Simulation summary

We ran r2SCAN+rVV10 with HSE06 band edges on orthorhombic Fe3C (010)/monoclinic La2Si2O7 (001) (remark: this method failed a lab check: a barrier's change between two metals on one substrate) and found that its ΦBn is 2.88 eV and its ΦBp is 4.07 eV.

We ran r2SCAN+rVV10 with HSE06 band edges on cubic AuZn (100)/tetragonal Sr2TiO4 (001) (remark: this method failed a lab check: a barrier's change between two metals on one substrate) and found that its ΦBn is 0.27 eV and its ΦBp is 3.26 eV.

When Fm-3m Cu(111) on P21/c ZrO2(110) is calculated with r2SCAN+rVV10 with HSE06 band edges (remark: this method failed a lab check: a barrier's change between two metals on one substrate), the ΦBn is 1.76 eV and the ΦBp is 3.45 eV. When Cu on ZrO2 is measured, the Schottky barrier for electrons is 3.25 eV (ALD film on (100) Si, internal photoemission).

We ran r2SCAN with HSE06 band edges on Sr on N-terminated diamond(110) (remark: this method failed its lab check) and found that its ΦBn is 2.51 eV and its ΦBp is 2.79 eV.